HSEsol gives a (1 0 0)-oriented surface of V₃Rh₇ in C2/m (13.3-Å-thick slab) a theoretical band-gap energy of 0.0 eV. hybrid DFT (HSE06) gives a (1 0 0)-oriented surface of RhCu₃ in I4/mmm (3.7-Å-thick slab) a theoretical band-gap energy of 0.0 eV. hybrid DFT (HSE06) predicts that tetragonal scheelite bismuth vanadate has a theoretical band-gap energy of 3.4 eV. hybrid DFT (HSE06) gives Y4CBiSb in Cmcm a theoretical band-gap energy of 0.0 eV.